Be-for-Ga substitution at the (213̄0) 180° domain wall of wurtzite-structure GaN, IDB* inversion domain boundary, kinks every 2½ unit cells, wall step by motion of these kinks, defect charge -1, 1 defect per 87 Å² of wall | r²SCAN+rVV10 | shortest bond length of Be at its most favourable position at the domain wall 1.79 Å | Be Bader charge at the energetically favoured wall site 1.73 e | shortest bond distance around Be in the more stable domain 1.82 Å | net atomic charge of Be from Bader analysis, preferred domain 1.73 e